Computed values

AsNp2P (#123) by AM05 (remark: doubtful: it includes the strain energy of another functional's geometry) -> energy of mixing from NpAs and NpP in the Pm-3m structure 18.27 meV/atom